Calculations on a neutral native antimony interstitial (Sbᵢ) in ZnYSbO (P4/nmm) (32-atom cell, from the pure elements) with N12 (remark: doubtful: it includes the strain energy of another functional's geometry) yield a defect formation enthalpy ΔHf of 1.79 eV.
Calculations on a sheet of Ga6Te4SeS (Cm) (1 layer) with rVV10 yield a directionally averaged hole effective mass (harmonic mean) of 0.504 m_0.
With PBEsol, we obtain for B₂PSb (R3m) a formation energy from the elements of 0.13 eV/atom.
Calculations on a neutral lanthanum vacancy defect (v_La) (site 1 of 5) in In₃La₁₂Mg (P4/mmm) (32-atom cell) with r2SCAN yield a mean density of states in a window of roughly ±0.4 eV centred on EF of 1.157 states/eV per atom.
With HSEsol, we obtain for an indium atom occupying an aluminum lattice site (In_Al) in AlCr₃Nb₂ (R3̄m) (1 in 4) a mean density of states in a window of roughly ±0.4 eV centred on EF of 0.428 states/eV per atom.
Calculations on a ruthenium atom occupying a silicon lattice site (Ru_Si) (site 2 of 2) in silicon diselenide (P2₁/c) (1 in 8) with r²SCAN+rVV10 yield an energy of substitution of 2.14 eV.
With MACE-MPA-0 (machine-learned potential), we obtain for a manganese atom occupying a cobalt lattice site (Mn_Co) in CsCl-type cobalt monosilicide (Pm3̄m) (1 in 16) an energy of substitution of -0.56 eV.
With r2SCAN, we obtain for a neutral germanium vacancy defect (v_Ge) (next to 1 Si and 3 Sn) in ordered Sn₀.₅Si₀.₁₂₅Ge₀.₃₇₅ (Pm) (32-atom cell, from the pure elements) (remark: doubtful: a label or description may not fit the structure that was computed) a defect formation enthalpy ΔHf of 1.00 eV.
With PET-OMAD-S+D3(BJ) (machine-learned potential), we obtain for InScYN₃ (P4/nmm) a formation energy from the elements of -1.35 eV/atom.
With PBEsol, we obtain for the (100) Ni₈Nb surface (I4/mmm) (3.7 Å film) a γ_surf of 2.77 J/m2.
With HSE06, we obtain for the (101̄1) Zr₂N₂Se surface (P6₃/mmc) (12.2 Å film) an EA of 4.23 eV.
Calculations on the (110) ZnNiRuSc surface (F4̄3m) (8.6 Å film) with HSE06 yield a computed VBM–CBM gap of 0.00 eV.
With MS0, we obtain for the (010) Bi₂Rh₂Sr surface (P2₁/m) (9.5 Å film) an E_vac − EF of 3.83 eV.
Calculations on Sc2Rh4Pt2B (I4/mmm) with HISS yield a computed VBM–CBM gap of 0.00 eV.
With PBEsol, we obtain for CoKRb₂H₆ (Fm3̄m) a bulk elastic modulus of 27 GPa.
Calculations on the (110) surface of GeO2 (C2/m) (11.3 Å film) with HISS (remark: doubtful: it includes the strain energy of another functional's geometry) yield a γ_surf of 1.92 J/m2.